rev-vdW-DF2 predicts that the reaction CoCl2* + Si* → CoCl* + SiCl* on Si-terminated CoSi2(111) precovered with 16.1 Si per nm² (1.12 nm² cell) (remark: the barrier may be too low, as DFT didn't follow the whole path; DFT didn't follow the whole path) has a transition-state Co–Cl bond length for the bond being broken of 3.19 Å, a Cl···Si distance in the TS geometry (bond making) of 2.16 Å, a ν‡ (magnitude of the imaginary frequency, fixed slab) of 39 cm⁻¹, a net Bader charge of the adsorbate at the transition state of -0.92 e and a zero-point energy contribution to the forward activation barrier of -0.01 eV.